Calculated properties

Ru4CuAl5, (110) film, about 9 Å thick ({310} on the underlying cubic axes), with Ni for the outermost Ru by HSE06 => work function 4.19 eV
PtV2Si2 (P4/mbm, no. 127) by r²SCAN => density of states within about 0.2 eV of the Fermi level 0.791 states/eV per atom
Sc2Co2Si (C2/c), (100) surface, 12.7 Å film by LDA => work function 3.84 eV
PdAg5 (Cmmm) by r2SCAN-L => density of states within about 0.2 eV of the Fermi level 0.260 states/eV per atom
Ga7Ag (Fm-3m, no. 225), substitutional Ge on the Ga site (Ge_Ga) (next to 12 Ga), substitution level 1/28 by LDA (remark: doubtful) => density of states within about 0.4 eV of the Fermi level 0.426 states/eV per atom
CoNbGe (F-43m, no. 216) by r²SCAN => lattice constant a 5.670 Å, density 8.179 g/cm³, mean distance to the nearest neighbour 2.455 Å, shortest distance between two atoms 2.455 Å
Mo4W3Ta4 (C2/m, no. 12), neutral W-site vacancy (V_W) (next to 3 Mo, 3 Ta and 2 W), supercell of 44 atoms by GGA-PBEsol => density of states within about 0.4 eV of the Fermi level 0.624 states/eV per atom
Mo13W3 (Amm2, no. 38), neutral Mo-site vacancy (V_Mo) (site 3 of 7), 32-atom supercell, Mo-rich conditions by PET-MAD-S 1.6 (machine-learned potential) => formation energy 2.92 eV